Simulation summary

crystal & symmetry & system & method & remark & result \\
\hline
interstitial H near the interface of nitrided SiO2 on Si0.75Ge0.25(110) strained to Si & - & amorphous SiO2 layer, 0.5 Å away from interface 1, bonded to 1 nitrogen when the charge is +1 and to 1 silicon when it is -1 & TASK & one site in one model; shallow levels aren't counted & equilibrium charge state with E_F = E_VBM of Si0.75Ge0.25 1 e; stable charge state for the Fermi level at the Si0.75Ge0.25 conduction band minimum -1 e \\
AlN & - & pair made of an O atom occupying a N lattice site and a S atom occupying a N lattice site, charge 0, C1 symmetry, local vibrational mode: the only one, in a phonon gap & PBEsol at r2SCAN's lattice & its lab check passed, but had no case like this & harmonic frequency ω 594 1/cm \\
zircon (ZrSiO4) & - & pair made of an Y atom occupying a Zr lattice site and an Y atom occupying a Zr lattice site, most stable configuration of each charge state & DD-r2SCAN & the spin is unsure; not checked against measurements & V_rel (q = 0) 17.9 Å³ \\
ligand-exchange equilibrium [Fe(H2O)6]³⁺ + C6H12NO4⁻ ⇄ [Fe(C6H12NO4)(H2O)2]²⁺ + 4 H2O in aqueous medium & - & ligand, in any protonation state: bicinate & r2SCAN-D4/SMD//B3LYP-D4 with no outer waters & the same calculation in ωB97M-V/SMD missed its lab check; the method's mean absolute error on like measurements is 10.1 log units & binding constant expressed as log10 K at 25 °C 27.1 \\
alpha-quartz SiO2 & - & pair made of a Zr atom occupying a Si lattice site and interstitial O, spin-polarized, total moment 0 μB at charge state 0 and 1 μB at charge state -1 & r2SCAN & a lower electronic state was found; from an extrapolated curve; such barriers missed their lab check, and real ones can be far lower & classical thermal barrier for electron capture from the 1D configuration-coordinate model, starting charge state 0 0.02 eV \\
sapphire (Al2O3) & - & Ag atom occupying an Al lattice site, spin-polarized, total moment 1 μB at charge state +1 and 2 μB at charge state 0 & DD-r2SCAN & - & trap level E_t − E_v (+1/0) 2.00 eV; trap depth E_c − E_t (+1/0) 8.15 eV \\
a-Ga-Zn-O (cation ratio Ga:Zn = 1:5) & - & O atom (neighbours Zn at 1.85 Å (which has 3 O), Zn at 1.94 Å (4 O), Zn at 1.95 Å (4 O)), pristine structure from quench run 1, 1 eV line broadening, absolute energy scale set by the measured peak of ZnO & LAK with a full core hole on r2SCAN geometries & not checked against measurements; a learned potential made the glass & O K-edge absorption cross section at the 1st of 5 peaks 1.00 Mb; O K-edge XAS peak cross-section (peak 2 of 5) 0.56 Mb; oxygen K-edge X-ray absorption cross section at peak 3 of 5 0.58 Mb; absolute height of the 4th of 5 oxygen K-edge XAS peaks 0.45 Mb; absolute height of the 5th of 5 oxygen K-edge XAS peaks 0.37 Mb \\
GaSb (F-43m) with Cd on 6.25% of the Ga sites (1.1×10²¹ cm⁻³) & - & periodic array of neutral dopants, at the undoped r2SCAN+rVV10 lattice, no spin-orbit coupling & LAK on r2SCAN geometries & the same calculation in HSE06 missed its lab check & theoretical doping-induced change in the separation of the host-like conduction and valence band edges -0.048 eV \\
In2O3 with an amorphous structure & - & In atom (bonded to 5 O; 3.24 Å from the defect) at interstitial H (charge +1; as a hydroxyl; nearest metals In at 2.4 Å, In at 2.6 Å, In at 2.7 Å, In at 2.9 Å and In at 3.0 Å) & r2SCAN & not checked against measurements; a learned potential made the glass; without the cell's charged background, about 0.2 eV higher per unit of positive charge; with the core hole its sign may differ & initial-state In 1s core-level binding energy shift relative to the In average in the defect-free film 0.27 eV; initial-state contribution to the In 1s binding energy shift, referenced to the same atom with no defect present 0.03 eV \\
Cl2 on an otherwise clean Pt(111) surface & - & coverage 0.94 per nm², reacted: split into 2 × Cl (on Pt), 1 Cl-Cl bond opened & r2SCAN+rVV10 & - & adsorption energy contribution from nonlocal vdW correlation -0.41 eV \\
clean Si(001)-2×1 & - & reaction GeH3SiH3(g) → GeH2SiH3* + H* (dissociative adsorption) at neighbouring atoms of two dimers in one row (bare Si and bare Si), 2.36 nm² cell & transition-state theory on rev-vdW-DF2//r2SCAN+rVV10 & r2SCAN+rVV10 missed its lab check on barriers & log10(k_f/s⁻¹) at 800 °C starting from the adsorbed pre-reaction complex 10.6; log10(k_f/s⁻¹) at 1000 °C starting from the adsorbed pre-reaction complex 10.8 \\
the gas-phase dissociative electron attachment e⁻ + Pt(MeCp)HMe2 → Pt(MeCp)HMe + CH3⁻ & - & - & ωB97M-V//ωB97X-D3(BJ) & not checked against measurements & 0 K thermochemical threshold energy 2.27 eV \\
hydroxyl-covered wurtzite-type ZnO(0001) bearing 5.6 bridge-bonded OH groups per square nanometer & - & C atom (in CH3Zn; bonded to 3 H and Zn) of the adsorbed product of the step O-H* + ZnMe2 → O-ZnMe* + CH4, adsorbate coverage of 0.92 per nm² & r2SCAN ΔSCF on r2SCAN+rVV10 geometries & not checked against measurements; the slab has an unscreened polarization field; the product may have lower forms & core-level C 1s binding-energy shift (relative to C bonded to 3 H and Zn in gaseous ZnMe2) -2.45 eV; initial-state part of the C 1s shift (relative to C bonded to 3 H and Zn in gaseous ZnMe2) -1.32 eV; final-state (screening) part of the C 1s shift (relative to C bonded to 3 H and Zn in gaseous ZnMe2) -1.13 eV \\
O vacancy with added N near the amorphous HfO2/amorphous SiO2 interface & - & within non-crystalline HfO2, 2.7 Å from interface no. 1 & HISS & one site in one model; includes a wider rearrangement of the stack; a lower structure may be missing; the passivant doesn't stay bonded at the defect; not checked against measurements & E_b(N) at E_F = E_V of a-HfO2 (vs. free N atom, E_b > 0 means bound) 6.63 eV \\
CdTe & - & Co atom occupying a Cd lattice site & r2SCAN+rVV10 with HSE06 band edges & a charge may not be stable; this method missed its lab check & max. stable charge state q 0.00 e; lowest stable defect charge state -1 e \\
3C-SiC & F-43m & In on C's site, charge +1, 2 unpaired electrons, no free-carrier scattering, 1e20 defects/cm³ & PBEsol (partly with r2SCAN force constants) + T-matrix and Boltzmann transport & the same calculation in r2SCAN missed its lab check on dopants that give free carriers; the defect's scattering is probably a little low; leaves out scattering by the defect's spin or reorientation; rough, as its electronic state depends on the k-points & average defect scattering rate of 2 THz phonons from the force-constant difference alone 1.1 ns⁻¹; average defect scattering rate of 3 THz phonons from the force-constant difference alone 8.4 ns⁻¹; average defect scattering rate of 4 THz phonons from the force-constant difference alone 64 ns⁻¹; average defect scattering rate of 6 THz phonons from the force-constant difference alone 320 ns⁻¹; average defect scattering rate of 8 THz phonons from the force-constant difference alone 200 ns⁻¹; average defect scattering rate of 12 THz phonons from the force-constant difference alone 160 ns⁻¹ \\